Simulation summary

| Compound | Symmetry | Case | Method | Result |
|---|---|---|---|---|
| TiPbC2 | No. 156 | fixed GePbC2 cell | r2SCAN+rVV10 | density of electronic states g(E) within roughly 0.4 eV on either side of the Fermi level 0.230 states/eV per atom |
| Cs2PF6 | No. 225 | - | PBEsol | heat of formation -2.52 eV/atom |